DFT results

Calculations on the surface reaction CH$_3$OH* → CH$_3$* + OH* on Ir(211) precovered with 1.6 (EtCp)/nm² (1.82 nm² of surface per periodic cell) with rev-vdW-DF2 (remark: this method missed its lab check on clean surfaces' barriers; the clean surface's cell may differ in width) yield a ΔE$_a$,app (covered − clean), with gas-phase reference states of 0.06 eV. With RPBE//rev-vdW-DF2, we obtain for the reaction Mo(PhEt)2* → Mo(cyclo[C(CHCH3)CHCHCHCHCH])(PhEt)* + H* on Mo(321) precovered with 7.8 H per nm² (1.67 nm² cell, PhEt: ethylbenzene) (remark: it binds differently on the clean surface) a ΔE$_a$,app (covered − clean), with gas-phase reference states of 1.35 eV.